DFT (r2SCAN) gives MgTi2Nb (space group P4/mmm) a V/N of 18.6 Å3/atom.
r²SCAN+rVV10 gives Ti substituting for Ca (20-fold site) in CaNi2Ga (space group C2/m) (1 in 9) an energy of substitution of 1.04 eV.
HSE12 gives MgLa2SnO6 (space group R-3) a theoretical lowest direct bandgap of 6.670 eV.
PET-OMat-S (machine-learned potential) gives Ti4MnBi2 (space group I4/mcm) a V/N of 20.0 Å3/atom.